Simulation summary

formula; space group; theory; remark; magnetic moment [μB/atom]
ordered Zr₀.₅Ti₀.₅O₂; P2₁2₁2; r2SCAN meta-GGA; -; 0.0
RaPoO₃; R3m; r²SCAN+rVV10; -; 0.0
MnLi₄OF₄; I4/mmm; r2SCAN meta-GGA; -; 0.0
HgCs₄TeF₄; P1̄; rev-vdW-DF2; -; 0.0
K2Si2O5; C2/c; r²SCAN+rVV10; -; 0.0
In₂Ir; Fddd; r2SCAN meta-GGA; -; 0.0
TiGe₂TeF₆; P1; r²SCAN+rVV10; -; 0.0
potassium lanthanum fluoride; I4₁/amd; r2SCAN meta-GGA; -; 0.0
Li2MgGeS4; I-4; r2SCAN meta-GGA; -; 0.0
HfMgLiH₅; P3m1; r2SCAN meta-GGA; -; 0.0
MoSi; P4/nmm; DFT (PBEsol); -; 0.0
famatinite-type Cu₃AsSe₄; -; r2SCAN meta-GGA; -; 0.0
PtLi₃H₃; P4/mmm; r2SCAN meta-GGA; -; 0.0
InKGe₂O₆; C2/c; r2SCAN meta-GGA; -; 0.0
Pd₃K₃H₇; Pmmm; r²SCAN+rVV10; -; 0.0
Li3TbTl4; Im-3m; r2SCAN meta-GGA; 4f moments left out; 0.0
ScNaO₂; Fd3̄m; r²SCAN+rVV10; -; 0.0
Hg₄AcCs; P6/mmm; r2SCAN meta-GGA; -; 0.0
Sc₂AlO₆B; P2₁/m; r2SCAN meta-GGA; -; 0.0
PtRh; P4/mmm; r2SCAN meta-GGA; -; 0.0
RuCa₃LiO₆; R3̄c; r2SCAN meta-GGA; -; 0.0
Be3ZnPo4; I-42m; r2SCAN meta-GGA; -; 0.0
AgBa₂Tl₂O₆; I4/mmm; r2SCAN meta-GGA; -; 0.0
AsOBr; C2; r²SCAN+D4; -; 0.0
ZrCBr; C2/m; r²SCAN+rVV10; -; 0.0
BaOI; R3̄m; r2SCAN meta-GGA; -; 0.0
Fe₄Ti₃Si; P4/mmm; r2SCAN meta-GGA; -; 0.0
LaAcO2Te; Cmcm; HSE06 hybrid DFT; -; 0.0
SnZr₂Sb₃; P4̄m2; DFT (PBEsol); -; 0.0
lead tellurite; P2₁/m; rev-vdW-DF2; -; 0.0
NaAlO2; Pna21; r2SCAN meta-GGA; -; 0.0
Ti₂O₅C₂N₂; P1̄; rev-vdW-DF2; -; 0.0